{"compound": "a free-standing (01-11) film of 6 cation layers cut from hexagonal (P-3m1) La2O3", "system": "indexed on a 3.9 × 3.9 × 6.1 Å cell, 2×1 cell, with 1 × (O replaced by 2 F) on each face per 55 Å² cell", "method": "r2SCAN+rVV10", "remark": "not checked against measurements", "change from the bulk in the spacing between cation layers 1 and 2 (counted from the surface, mean of both faces) [%]": -0.8, "change from the bulk in the spacing between cation layers 2 and 3 (counted from the surface, mean of both faces) [%]": 1.7, "change from the bulk in the spacing between cation layers 3 and 4 (counted from the surface, mean of both faces) [%]": -0.5}
{"compound": "SiO2", "space_group": "P3121", "system": "α-quartz structure, in tension along [0001], other stresses relaxed", "method": "DFT (r2SCAN)", "remark": "past the peak, where the crystal may have given way; past the first instability in r2SCAN", "volume change (at 48.8% tensile strain) [%]": 17.6}
{"compound": "surface-bound Cu(P(CH₃)₃) on copper (111)", "method": "RPBE//rev-vdW-DF2", "remark": "the same calculation in rev-vdW-DF2 missed its lab check", "formation energy (against Cu(s), CH4(g), PH3(g) and H2(g)) [eV]": 1.39}
{"compound": "gas-phase dissociation V(OMe)⁺ → V⁺ + OCH3", "method": "ωB97M-V//ωB97X-D3(BJ)", "remark": "not checked against measurements; unsure, as CCSD(T) disagrees", "dissociation energy at 0 K [eV]": 3.92}
{"compound": "gaseous MoCl2(PMe3)⁺", "system": "quartet, cation of: dichloro(trimethylphosphine)molybdenum", "method": "ωB97X-D3(BJ)", "Mo-Cl distance (center to ligand) [Å]": 2.220, "Mo-P distance [Å]": 2.420, "Cl-Mo-Cl angle [degrees]": 125, "Cl-Mo-P angle [degrees]": 95}
{"compound": "substitutional Sb on the Si site at the Si-terminated CoSi₂(111)/β-Si₃N₄(0001) coincidence interface", "system": "lowest-energy site, one solute atom per 0.49 nm², 4:1 surface unit cell match, twist angle 0°, Si₃N₄ strain -1.2% and -1.2%", "method": "DFT (r2SCAN)", "remark": "an idealized interface, with no sites tried inside the Si3N4", "shortest Sb-Co distance from the solute [Å]": 2.37, "shortest Sb-Si distance from the solute [Å]": 2.78, "Bader charge of the Sb solute [e]": 0.30, "Voronoi volume of the Sb solute [Å³]": 15.5}
{"compound": "amorphous HfO₂ with a surface OH density of 6.7 nm⁻²", "system": "Hf atom (bonded to 4 Cl, and to 2 O of the surface) of intact adsorbed HfCl4, areal coverage of 0.84 per square nanometer", "method": "HSE06 ΔSCF on r2SCAN+rVV10 geometries", "remark": "its lab check passed, but had no case like this; one small patch, and a learned potential made the glass; its calibration, in a metal, may not carry over; less sure for a transition metal in a compound", "core-level Hf 4f7/2 binding energy (from the vacuum level of the adsorbate-free surface, calibrated to one measured line) [eV]": 21.80}
{"compound": "tetragonal (P42/nmc) ZrO₂:La with La at a cation-site fraction of 12.5% and compensating V_O at an O-site fraction of 3.12%", "system": "σ = 0, single SQS configuration, Zr₂₈La₄O₆₂", "method": "HSE06 on r2SCAN+rVV10 geometries", "remark": "not checked against measurements; the polar phase is strongly distorted", "highest filled level relative to the polar Pca21 phase's (aligned at the anions) [eV]": -0.15, "lowest empty level relative to the polar Pca21 phase's (aligned at the anions) [eV]": 0.14}
{"compound": "CH3NC(CH3)O adsorbed on Ru(0001)", "method": "rev-vdW-DF2", "net Bader charge on the adsorbate [e]": -0.45, "work function change on adsorption (one adsorbate per 1.02 nm²) [eV]": -1.21, "highest harmonic wavenumber of the adsorbate [cm-1]": 3070}
{"compound": "gas-phase reaction SnH2(OH2) → SnH2 + H2O", "method": "ωB97M(2)//PBE0-D3(BJ)", "remark": "not checked against measurements", "bond dissociation enthalpy at 298 K [kJ/mol]": 49.1}
{"compound": "elementary step Mo(NH₃)(PF₃)₂* → Mo(NH₂)(PF₃)₂* + H* on β-Mo₂N(001) (Mo/N termination)", "method": "optB88-vdW//rev-vdW-DF2", "remark": "this method puts whole depositions too far uphill", "reaction energy (each species adsorbed separately) [eV]": -0.65}
{"compound": "r-TiAl₂", "system": "at the r2SCAN equilibrium geometry", "method": "HSE06 + Boltzmann transport with a constant mean free path", "remark": "not checked against measurements", "transverse orbital magnetoresistance Δρ/ρ (averaged over three axes, with field times mean free path at 100 T nm) [%]": 2.2, "transverse orbital magnetoresistance Δρ/ρ (averaged over three axes, with field times mean free path at 1000 T nm) [%]": 52, "longitudinal orbital magnetoresistance Δρ/ρ (averaged over three axes, with field times mean free path at 100 T nm) [%]": 1.1, "longitudinal orbital magnetoresistance Δρ/ρ (averaged over three axes, with field times mean free path at 1000 T nm) [%]": 28}
{"compound": "gas-phase dissociation MgCp(SH) → Mg(SH) + Cp", "method": "ωB97M-V//ωB97X-D3(BJ)", "remark": "not checked against measurements", "bond dissociation energy at 0 K [eV]": 3.62}
{"compound": "clean rutile TiO₂(110) surface", "system": "etch step CH3Cl(g) → CH3 (on 1 O) + Cl (on 1 Ti) (CH3Cl breaking its C-Cl bond), surface unit cell of 1.15 nm²", "method": "transition-state theory on RPBE//r2SCAN+rVV10", "remark": "not checked against measurements; sensitive to the slab's thickness", "log10 of the rate of crossing the barrier in s⁻¹ (from the gas at 1 Torr, per free site, 25 °C)": -34.2, "log10 of the rate of crossing the barrier in s⁻¹ (from the gas at 1 Torr, per free site, 250 °C)": -18.8, "log10 of the rate of crossing the barrier in s⁻¹ (from the gas at 1 Torr, per free site, 600 °C)": -10.4}
{"compound": "β-ZrSi", "space_group": "Cmcm", "method": "TASK", "remark": "not checked against measurements", "Fermi surface area summed over both spins [Å⁻²]": 12.9, "mean Fermi velocity [×10⁵ m/s]": 6.78, "density of states at the Fermi level [states/(eV atom)]": 0.225}
{"compound": "InGaZnO₄ (amorphous, quench rate = 3 K/ps)", "system": "Zn atom (bonded to 4 O at 1.90 to 2.11 Å), defect-free, melt-quenched sample 1", "method": "r2SCAN with semicore states", "remark": "such values missed their lab check; a learned potential made the glass", "quadrupole coupling C_Q of ⁶⁷Zn [MHz]": 27.0}
{"compound": "the gas-phase dissociation TaF3(OH)⁺ → TaF2(OH) + F⁺", "method": "ωB97M-V//ωB97X-D3(BJ)", "remark": "not checked against measurements", "dissociation energy at 0 K [eV]": 16.09}
{"compound": "Cl adsorbed on clean Ag(111), coverage 13.9 nm⁻²", "system": "surface unit cell of 0.86 nm²", "method": "r2SCAN+rVV10", "remark": "a rebuilt layer, which a real surface needn't reach; from a provisional projection", "mean ICOHP of the intact back bonds to Ag before the modification (surface Ag bonded to 1 Cl of the added atoms) [eV]": -0.61, "mean ICOHP of the intact back bonds to Ag after the modification (surface Ag bonded to 1 Cl of the added atoms) [eV]": -0.60}
{"compound": "peroxy linkage formed by self-trapped holes (charge state +2) in an amorphous oxide of Ga and Zn in the atomic ratio 5:1", "system": "on atoms within a few Å of an O site at the top of the valence band, originally bonded to Ga at 1.75 Å, Ga at 1.79 Å", "method": "hybrid DFT (HSE06)", "remark": "a learned potential made the glass; not checked against measurements, and a related check on crystals missed; a single hole may be bound too weakly; one site in one model", "effective correlation energy U [eV]": -0.37}
{"compound": "near-interfacial V_O in an amorphous Al₂O₃/InGa₃Zn₂O₈ bilayer, both layers amorphous", "system": "a-Al₂O₃ side of interface 1, d = 1.2 Å", "method": "TASK", "remark": "one site in one model; one charge is only metastable; a nearby site is lower; a lower state of another sort isn't counted; includes a wider rearrangement of the stack; a lower structure may be missing; the same calculation in HSE06 missed its lab check", "transition level above valence band of amorphous InGa3Zn2O8 (+2/+1) [eV]": 2.73}
{"compound": "isolated neutral B–Ne atom pair", "system": "lowest-lying electronic state obtained", "method": "scalar-relativistic r2SCAN", "energy of the next electron configuration found above the lowest (0.6 Å apart) [eV]": 0.34, "energy of the next electron configuration found above the lowest (0.7 Å apart) [eV]": 0.13, "energy of the next electron configuration found above the lowest (0.8 Å apart) [eV]": 0.77, "energy of the next electron configuration found above the lowest (2 Å apart) [eV]": 0.95, "energy of the next electron configuration found above the lowest (2.2 Å apart) [eV]": 0.57, "energy of the next electron configuration found above the lowest (2.4 Å apart) [eV]": 0.33}
{"compound": "the B20 CoSi(001) / 7.8 Cl atoms per nm² / B20 CoSi(001) junction", "system": "listed from the bottom up, close-packed rows parallel", "method": "PBEsol + Landauer transport", "remark": "the same calculation in r2SCAN missed its lab check on sharp joins of pure metals; an idealized interface; sensitive to the cell, as the crystal has few channels; its magnetic state is unsure", "specific resistance [fΩ m²]": 64.5, "mean electron reflection probability [%]": 82.8, "Landauer conductance per area [×10¹⁵ S/m²]": 0.01284}
{"compound": "CoCp(CO)2 adsorbed on bare Si(100), with buckled dimers (p(2×2))", "system": "associative (non-dissociative) adsorption at 0.85 nm⁻²", "method": "RPBE-D3//r2SCAN+rVV10", "remark": "the same calculation in r2SCAN+rVV10 missed its lab check; partly dissociated, with a bond stretched by over 18%", "adsorption energy (negative if bound) [eV]": -1.68}
{"compound": "hydroxylated MgO(111), with 13.1 bridging OH per nm²", "system": "Cl atom (in Cl3Hf; bonded to Hf; accepting an H bond from O; one of 3 alike) of the adsorbed product of the step O-H* + HfCl4 → O-HfCl3* + HCl, coverage 1.09 per nm²", "method": "r2SCAN ΔSCF on r2SCAN+rVV10 geometries", "remark": "not checked against measurements; the product may have lower forms", "core-level Cl 2p3/2 binding-energy shift (relative to Cl bonded to Hf in gaseous HfCl4) [eV]": -4.80, "initial-state part of the Cl 2p3/2 shift (relative to Cl bonded to Hf in gaseous HfCl4) [eV]": -3.98, "final-state (screening) part of the Cl 2p3/2 shift (relative to Cl bonded to Hf in gaseous HfCl4) [eV]": -0.82}
{"compound": "gas-phase dissociative ionization e⁻ + Hf(NH2)(NMe2) → Hf(NH2)⁺ + NMe2 + 2 e⁻", "method": "ωB97M-V//ωB97X-D3(BJ)", "remark": "not checked against measurements; spin-contaminated", "thermochemical threshold energy at 0 K [eV]": 10.13}
{"compound": "cyclo[CCCHCHCH]* to CCHCHCHC* over Al-terminated Al₃Ti(110)", "method": "harmonic transition-state theory on optB88-vdW//rev-vdW-DF2", "remark": "the same calculation in rev-vdW-DF2 missed its lab check on barriers", "log10 of the forward rate constant in s⁻¹ (200 °C)": 8.2, "log10 of the forward rate constant in s⁻¹ (300 °C)": 9.1, "log10 of the forward rate constant in s⁻¹ (400 °C)": 9.7, "log10 of the backward rate constant in s⁻¹ (300 °C)": 11.8}
{"compound": "C", "space_group": "Fd-3m", "system": "I on C's site, charge +1", "method": "DFT-PBEsol", "remark": "from a small supercell, whose images affect the defect strongly; the force constants are rough", "on-site force constant of I (softest direction) [eV/Å²]": 37.6, "on-site force constant of I (intermediate direction) [eV/Å²]": 49.4, "on-site force constant of I (stiffest direction) [eV/Å²]": 49.4}
{"compound": "amorphous phase of In-Ga-Zn-O with 4:2:3 cation stoichiometry", "system": "O atom (bonded to 2 In and 2 Zn at 1.94 to 2.17 Å), defect-free, melt-quenched sample 2", "method": "r2SCAN with semicore states", "remark": "such values missed their lab check; a learned potential made the glass", "quadrupole coupling C_Q of ¹⁷O [MHz]": 3.65}
{"compound": "amorphous In2O3", "system": "O atom (bonded to 4 In; to 3 In without the defect; 3.36 Å from the defect) at interstitial H (charge -1; as a hydroxyl; nearest metals In at 2.2 Å, In at 2.4 Å, In at 2.5 Å, In at 3.0 Å and In at 3.4 Å)", "method": "HSE06 on r2SCAN geometries", "remark": "such values missed their lab check; a learned potential made the glass; it may ionize in a larger cell; metals trap two of the electrons, and in HSE06 such forms are almost never as stable as charge +1; the sign means little, as η is near 1", "quadrupole coupling C_Q of ¹⁷O [MHz]": -2.01}
{"compound": "Mo-for-Ru substitution in amorphous Ru₅₀Ta₅₀", "system": "avg. over sites", "method": "PBEsol on r2SCAN geometries", "remark": "not checked against measurements; a learned potential made the glass; only 2 sites gave a value", "substitution energy (against bulk Mo and bulk Ru) [eV]": 0.66}
{"compound": "amorphous phase of In-Ga-Zn-O with 2:3:1 cation stoichiometry", "system": "O atom (bonded to 3 In and 1 Ga; 3.78 Å from the defect) at interstitial H (charge -1; as H on metal; nearest metals In at 1.8 Å, In at 2.1 Å, Ga at 2.9 Å, In at 3.0 Å and Ga at 3.4 Å)", "method": "DFT (r2SCAN)", "remark": "not checked against measurements; a learned potential made the glass; usually not the lowest form at this charge; without the cell's charged background, about 0.2 eV higher per unit of positive charge; with the core hole its sign may differ", "initial-state O 1s binding-energy shift (relative to its element's mean in the defect-free film) [eV]": 0.33, "initial-state O 1s binding-energy shift (relative to the same atom without the defect) [eV]": -0.24}
{"compound": "Hf2 Ni2 Sn1", "space_group": "P4/mbm", "method": "TASK", "remark": "not checked against measurements; the lattice has imaginary phonons at 295 K in one or more functionals", "product ρλ of resistivity and mean free path (constant mean free path, along a) [×10⁻¹⁶ Ω m²]": 41.8, "product ρλ of resistivity and mean free path (constant mean free path, along c) [×10⁻¹⁶ Ω m²]": 7.89, "product ρλ of resistivity and mean free path (constant mean free path, averaged over directions) [×10⁻¹⁶ Ω m²]": 17.2}